Zr3PtCu2Al3 in P-62m, (10-10) surface plane, 22.7 Å film / r²SCAN+SOC / density of states within about 0.2 eV of the Fermi level: 0.528 states/eV per atom
Pd3AuIn in Cmcm / HSE / density of states within about 0.2 eV of the Fermi level: 0.305 states/eV per atom